Computed values

monoclinic HfO2 (space group No. 14), Ru_i, total magnetization (μB): 1 for q = +3, 2 for q = +2 by DFT-HSE06 (remark: a lower electronic state was found; the spin is unsure; such energies were too low in their lab check) → vertical emission energy if radiative (electron capture at charge +3) 1.68 eV, vertical photoionization energy (electron release from charge +2) 5.32 eV